Calculated properties

Calculations on RbLaHf2O6 in No. 38 with PBE yield a cell volume per atom of 14 Å³ per atom.